Crystal & Symmetry & Method & Longitudinal modulus C$_{L}$ as entered in AMSET [GPa] \\
\hline
Sn2Se3 & Pnma & strained cells' stresses (r2SCAN+rVV10) & 48 \\